Calculated properties

formula & symmetry & theory & result \\
\hline
Sn$_{6}$CuTi$_{10}$ & P-31m & DFT (r2SCAN) & total DOS at the Fermi energy calculated with SOC 0.69 per eV per atom \\
TaNb3C2As2 & P3m1 & DFT (r2SCAN) & total DOS at the Fermi energy calculated with SOC 0.33 per eV per atom \\
Ga$_{5}$PtSc & P4/mmm & DFT (r2SCAN) & total DOS at the Fermi energy calculated with SOC 0.33 per eV per atom \\
BiZn$_{4}$Au$_{3}$Ba$_{2}$ & P-4m2 & DFT (r2SCAN) & total DOS at the Fermi energy calculated with SOC 0.47 per eV per atom \\
Rb2ThPuS4 & P2/m & r2SCAN+rVV10 & total DOS at the Fermi energy calculated with SOC 0.62 per eV per atom \\
PtSbTe$_{4}$ & P2/m & r2SCAN+rVV10 & total DOS at the Fermi energy calculated with SOC 0.38 per eV per atom \\
Au$_{6}$RhSr$_{12}$ & R-3 & DFT (r2SCAN) & total DOS at the Fermi energy calculated with SOC 0.50 per eV per atom \\
Ir$_{3}$Ru$_{3}$Hf$_{2}$ & Pmmm & DFT (r2SCAN) & total DOS at the Fermi energy calculated with SOC 1.04 per eV per atom; cohesive energy including spin-orbit coupling 6.73 eV per atom \\
C14 Cr$_{2}$Ta & - & DFT (r2SCAN) & total DOS at the Fermi energy calculated with SOC 0.79 per eV per atom; cohesive energy including spin-orbit coupling 4.76 eV per atom \\
ReCu$_{3}$Br$_{2}$F$_{6}$ & C2/m & DFT (r2SCAN) & total DOS at the Fermi energy calculated with SOC 0.35 per eV per atom \\
FeYbCaN$_{2}$ & C2/m & DFT (r2SCAN) & total DOS at the Fermi energy calculated with SOC 1.14 per eV per atom \\
W$_{2}$YSi$_{2}$ & I4/mmm & DFT (r2SCAN) & total DOS at the Fermi energy calculated with SOC 0.66 per eV per atom; cohesive energy including spin-orbit coupling 6.11 eV per atom \\
SnZn$_{6}$Cu$_{6}$ & Immm & DFT (r2SCAN) & total DOS at the Fermi energy calculated with SOC 0.22 per eV per atom \\
Ru$_{5}$Mo$_{2}$W & Fmm2 & DFT (r2SCAN) & total DOS at the Fermi energy calculated with SOC 0.71 per eV per atom \\
Rh5Ir4Pt & P4/mmm & DFT (r2SCAN) & total DOS at the Fermi energy calculated with SOC 1.10 per eV per atom; cohesive energy including spin-orbit coupling 5.74 eV per atom \\
C15 CaPt2 & Fd-3m & DFT (r2SCAN) & total DOS at the Fermi energy calculated with SOC 0.69 per eV per atom; cohesive energy including spin-orbit coupling 5.13 eV per atom \\
AuCu$_{3}$Pt$_{2}$ & P4/mmm & DFT (r2SCAN) & total DOS at the Fermi energy calculated with SOC 0.44 per eV per atom \\
PdHf$_{3}$N & Cmcm & DFT (r2SCAN) & total DOS at the Fermi energy calculated with SOC 0.44 per eV per atom \\
CuIrY$_{2}$C & P4/mmm & DFT (r2SCAN) & total DOS at the Fermi energy calculated with SOC 0.30 per eV per atom; cohesive energy including spin-orbit coupling 5.74 eV per atom \\
TiSc$_{4}$Sb$_{5}$ & I4/mmm & DFT (r2SCAN) & total DOS at the Fermi energy calculated with SOC 0.39 per eV per atom \\
W$_{5}$V$_{3}$ & P4/mmm & DFT (r2SCAN) & total DOS at the Fermi energy calculated with SOC 0.48 per eV per atom; cohesive energy including spin-orbit coupling 6.57 eV per atom \\
Pt$_{2}$Ni$_{6}$Ge & C2/m & DFT (r2SCAN) & total DOS at the Fermi energy calculated with SOC 0.92 per eV per atom \\
La4Au2N & I4/mmm & DFT (r2SCAN) & total DOS at the Fermi energy calculated with SOC 0.80 per eV per atom \\
La4BiSe3 & I4/mmm & r2SCAN+rVV10 & total DOS at the Fermi energy calculated with SOC 0.56 per eV per atom \\